HSE06@PBE gives PdPtS2Se2 [#7] a computed smallest direct gap of 1.540 eV.

PBE predicts that the (010) surface plane of PdSi2Ti [#26] (14.3 Å film) has a work function of 4.65 eV.

LDA predicts that W substituting for Mo (WMo) in MoSi6Ti2 [#21] (1 in 4) has a density of states within about 0.4 eV of the Fermi level of 0.315 states/eV per atom.

r²SCAN predicts that a sheet of BiSb3Se2Te4 [Cm] (2 layers) (remark: doubtful) has an ionization energy of 4.94 eV.

SCAN gives the (100) surface plane of barium hydride [#62] (16.6 Å film) an electron affinity of 1.77 eV.

LDA gives GeInNbO8Si [#119] (remark: doubtful: it includes the strain energy of another functional's geometry) an energy of mixing from InSi2NbO8 and InGe2NbO8 in the I-4m2 structure of 6.824 meV/atom.

PBE predicts that a neutral C vacancy (next to 2 Mo, 1 Nb and 3 Zr) in Zr2NbMoC4 [C2/m] (32-atom cell, from the pure elements) has a formation energy of -0.11 eV.

Experimentally, BaCsI3 (phase not stated) has a density of 4.8 g/cm³ (single crystal, Eu-doped). r²SCAN gives BaCsI3 [#62] a lattice constant a of 9.326 Å, a lattice constant b of 5.335 Å, a lattice constant c of 20.42 Å, a density of 4.256 g/cm³, a mean distance to the nearest neighbour of 3.540 Å and a shortest distance between two atoms of 3.423 Å.

LDA gives Pb2Se3Sn [#12] (remark: doubtful: the k-points may have missed a band edge, or a crossing of bands) a computed gap between filled and empty levels of 0.053 eV.

PBEsol gives the (001) surface plane of fcc iridium (21.1 Å film) a surface energy of 3.24 J/m2.

PBE predicts that Ge2SiC [R3m] has a density of states within about 0.4 eV of the Fermi level of 0.113 states/eV per atom.

PBE gives the (010) surface of PdNiGe2 [Pmc21] (17.8 Å film) a work function of 4.26 eV.